Computed values

rigid-ion Morse (force field) gives tetragonal BaTiO3 ((100)-plane biaxial strain: -3%) (remark: doubtful) a strain-induced change in total energy of 16.65 meV per atom and a mean in-plane stress (negative in compression) of -7.283 GPa. DFT-PBEsol predicts that Sc3InGaN5 [Cm] (+1.2% biaxial strain in the (001) plane) has a strain-induced change in total energy of 3.518 meV per atom and a mean in-plane stress (negative in compression) of 4.275 GPa. PET-MAD-S 1.6 (machine-learned potential) predicts that the zirconium niobium nitride Zr2NbN3 [Immm] (+2.4% (001) biaxial strain, out-of-plane dimension fixed) has a strain-induced change in total energy of 20.49 meV per atom and a mean in-plane stress (negative in compression) of 11.16 GPa. DFT-PBEsol predicts that orthorhombic KNbO3 (+2% (100) biaxial strain, out-of-plane dimension fixed) has a strain-induced change in total energy of 6.835 meV per atom and a mean in-plane stress (negative in compression) of 4.193 GPa. PET-OMat-S (machine-learned potential) predicts that a sheet of GeSe (+1.5% biaxial strain in its plane) has a strain-induced change in total energy of 2.772 meV per atom and a mean in-plane stress (σ_xx + σ_yy)/2 (negative in compression) of 0.663 N/m. PET-OMAD-S (machine-learned potential) predicts that cementite-type Pd3P (uniaxial strain ε = +1.6% along [010]) has a strain-induced change in total energy of 1.587 meV per atom and an applied uniaxial stress (σ > 0 for tension) of 2.163 GPa. PET-OMat-S+D3(BJ) (machine-learned potential) gives β-Ge3N4 [P63/m] (+2.4% uniaxial strain along [0001]) a strain-induced change in total energy of 7.909 meV per atom and an applied uniaxial stress (σ > 0 for tension) of 8.269 GPa. DFT-PBEsol predicts that ordered Ba0.5Ca0.5Mg2As2 [P2/m] (-2.4% (001) biaxial strain, out-of-plane dimension fixed) has a strain-induced change in total energy of 11.62 meV per atom and a mean in-plane stress (negative in compression) of -3.264 GPa. AM05 predicts that the scandium aluminum nitride Sc2AlN3 [P-3m1] (uniaxial strain ε = +3% along [1-100]) has a strain-induced change in total energy of 10.57 meV per atom and an applied uniaxial stress (σ > 0 for tension) of 10.71 GPa. MACE-MPA-0 (machine-learned potential) gives In6PAs5 [Cm] (-4.5% (100) biaxial strain, out-of-plane dimension fixed) a strain-induced change in total energy of 48.48 meV per atom and a mean in-plane stress (negative in compression) of -6.515 GPa. SevenNet-0 (machine-learned potential) gives the manganese titanium tin oxide MnTi2SnO6 [R3] ((0001)-plane biaxial strain: +1%) a strain-induced change in total energy of 1.932 meV per atom and a mean in-plane stress (negative in compression) of 2.546 GPa. CHGNet 0.3.0 (machine-learned potential) predicts that 3C-SiC ((111)-plane biaxial strain: -2%) has a strain-induced change in total energy of 8.924 meV per atom and a mean in-plane stress (negative in compression) of -7.788 GPa. DFT-PBE predicts that NaLiTaNbO6 [R3] (+3.6% biaxial strain in the (0001) plane) has a strain-induced change in total energy of 16.16 meV per atom and a mean in-plane stress (negative in compression) of 5.981 GPa. DFT-PBEsol gives Lu4ScGaAl2O12 [R3] (+1.2% uniaxial strain along [1-100]) a strain-induced change in total energy of 1.130 meV per atom and an applied uniaxial stress (σ > 0 for tension) of 2.655 GPa. DFT (LDA) predicts that anatase-type ZrO2 [I41/amd] (+1.5% uniaxial strain along [001]) has a strain-induced change in total energy of 1.282 meV per atom and an applied uniaxial stress (σ > 0 for tension) of 1.978 GPa. PET-OMAD-S+D3(BJ) (machine-learned potential) gives ordered Hf0.75Ti0.25S2 [P2/m] ((001)-plane biaxial strain: -0.75%) a strain-induced change in total energy of 1.128 meV per atom and a mean in-plane stress (negative in compression) of -1.249 GPa. GFN1-xTB (tight binding) gives fluorite-type NiSi2 (uniaxial ε_[110] = -2.25%, ε_⊥ = 0) a strain-induced change in total energy of 3.030 meV per atom and an applied uniaxial stress (σ > 0 for tension) of -2.976 GPa. PET-OMat-S+D3(BJ) (machine-learned potential) gives ordered Cs0.25Rb0.75H [Pm-3m] (uniaxial strain ε = -0.75% along [110]) a strain-induced change in total energy of 0.110 meV per atom and an applied uniaxial stress (σ > 0 for tension) of -0.155 GPa. DFT-PBEsol gives HfSi5N8 [I-4] (uniaxial strain ε = +1.6% along [001]) a strain-induced change in total energy of 1.075 meV per atom and an applied uniaxial stress (σ > 0 for tension) of 2.114 GPa. PET-OMat-S (machine-learned potential) gives the manganese vanadium oxide MnVO4 [Cmmm] (+2% (001) biaxial strain, out-of-plane dimension fixed) a strain-induced change in total energy of 10.27 meV per atom and a mean in-plane stress (negative in compression) of 7.796 GPa. DFT-PBEsol gives FeB-type HfSi ((001)-plane biaxial strain: +1.5%) (remark: doubtful) a strain-induced change in total energy of 7.298 meV per atom. PET-OMAD-S (machine-learned potential) predicts that the potassium tungsten oxide K2WO4 [C2/m] ((001)-plane biaxial strain: +0.8%) has a strain-induced change in total energy of 0.420 meV per atom and a mean in-plane stress (negative in compression) of 0.454 GPa. SevenNet-0 (machine-learned potential) gives Ba2BiSbS6 [C2/m] (uniaxial ε_[100] = +4.5%, ε_⊥ = 0) a strain-induced change in total energy of 11.76 meV per atom and an applied uniaxial stress (σ > 0 for tension) of 2.891 GPa. PET-MAD-S 1.6+D3(BJ) (machine-learned potential) gives rhombohedral Al4C3 [R-3m] (+3% biaxial strain in the (0001) plane) a strain-induced change in total energy of 24.49 meV per atom and a mean in-plane stress (negative in compression) of 10.86 GPa. DFT-PBE gives ordered Zn0.5Hg0.5S0.75Se0.25 [Pmm2] (uniaxial ε_[100] = +1.6%, ε_⊥ = 0) a strain-induced change in total energy of 1.576 meV per atom and an applied uniaxial stress (σ > 0 for tension) of 1.405 GPa. PET-OMat-S (machine-learned potential) gives antiperovskite Sc3InN [Pm-3m] ((001)-plane biaxial strain: -0.5%) a strain-induced change in total energy of 0.678 meV per atom and a mean in-plane stress (negative in compression) of -1.213 GPa. PBE+D3(BJ) gives NaH4N3C3O4 [P-1] (-2% uniaxial strain along [001]) a strain-induced change in total energy of 1.068 meV per atom and an applied uniaxial stress (σ > 0 for tension) of -1.656 GPa. DFT (LDA) gives Ag2Al2SeS3 [C2] (-1.5% biaxial strain in the (001) plane) (remark: doubtful: it includes the strain energy of another functional's geometry) a strain-induced change in total energy of 0.949 meV per atom. Stillinger-Weber (force field) predicts that ordered Cd0.25Hg0.25Zn0.5Se [P3m1] ((0001)-plane biaxial strain: +2%) has a strain-induced change in total energy of 7.385 meV per atom and a mean in-plane stress (negative in compression) of 2.317 GPa. MACE-MPA-0 (machine-learned potential) gives the Mn-Fe-Ni compound MnFeNi [Imm2] ((001)-plane biaxial strain: -2.4%) a strain-induced change in total energy of 12.47 meV per atom and a mean in-plane stress (negative in compression) of -7.737 GPa. MACE-MPA-0 (machine-learned potential) gives rutile VO2 ((001)-plane biaxial strain: +2.4%) a strain-induced change in total energy of 6.786 meV per atom and a mean in-plane stress (negative in compression) of 3.387 GPa. SevenNet-l3i5 (machine-learned potential) gives layered perovskite Sr2MoO4 [I4/mmm] (-0.8% biaxial strain in the (100) plane) a strain-induced change in total energy of 1.362 meV per atom and a mean in-plane stress (negative in compression) of -1.798 GPa.